First-principles data

According to ωB97X-D3(BJ), the pre-abstraction complex for ScCl3 + GeH3 → ScCl2 + GeH3Cl (gas phase) (doublet spin state) has a Sc-Cl bond length (bond that breaks during the reaction) of 2.29 Å, a Mayer bond order of the Sc–Cl bond broken in the reaction of 1.05, a d(Ge–Cl) for the bond formed by the reaction of 3.64 Å and a bond order (Mayer) of the Ge–Cl bond formed on going from reactants to products of 0.00. According to ωB97X-D3(BJ), the gas-phase reaction ScH2Cl + H2 → ScH3 + HCl has a length of the reacting Sc–Cl bond in the first reactant of 2.29 Å, a MBO(Sc–Cl) for the reacting bond in the first reactant of 1.01, a Sc Hirshfeld charge (first reactant) of 0.72 e, a r_H–H (reacting bond, reactant 2) of 0.76 Å and a H–H Mayer BO (reacting bond of reactant 2) of 1.00. At the ωB97X-D3(BJ) level, the gas-phase insertion ScCl3 + SiHCl → Sc(SiHCl2)Cl2 (remark: a species has a lower isomer; the bond is only partly broken in the product) shows a Sc–Cl distance in the product (broken bond) of 2.47 Å, a Sc–Cl Mayer bond order in the product (broken bond) of 0.56, a d(Sc–Si) of the new bond in the product of 2.62 Å, a Mayer bond order of the product's new scandium–silicon bond of 0.72, a d(Si–Cl) of the new bond in the product of 2.28 Å and a Mayer bond order of the product's new silicon–chlorine bond of 0.70. According to ωB97X-D3(BJ), the gas-phase reaction Sc(OH)Cl2 + H2O → Sc(OH)2Cl + HCl has a length of the reacting Sc–Cl bond in the first reactant of 2.30 Å, a MBO(Sc–Cl) for the reacting bond in the first reactant of 1.01, a Sc Hirshfeld charge (first reactant) of 0.76 e, a bond distance d(H–O) (reactant 2, reacting bond) of 0.96 Å and a H–O Mayer bond order in the second reactant (reacting bond) of 1.00.